Al1 Cu2 Fe1 O4 in P-3m1, (10-10)-oriented surface, film 12.2 angstroms in thickness | r2SCAN+rVV10 (remark: doubtful: it includes the strain energy of another functional's geometry) | surface energy σ 1.08 J/m^2
ordered Hf0.5Zr0.5SnS4 in I-4m2, neutral interstitial Hf (Hf_i), 24-atom simulation cell, with respect to the elemental phases | LAK (remark: doubtful: it includes the strain energy of another functional's geometry) | defect formation enthalpy ΔHf -0.36 eV